First-principles data

Q: What does B3LYP-D4/C-PCM with no outer waters give for aqueous [Bi(C6H5O2)(H2O)6]²⁺ (distorted pentagonal bipyramidal, singlet, ligand bound by 1 phenolic O, protonated at phenolic O; ligand, in any protonation state: catecholate)?
A: The Bi–phenolic O bond length is 2.175 Å, the shortest bismuth–water bond length is 2.473 Å and the maximum Bi–O distance to coordinated water is 2.723 Å.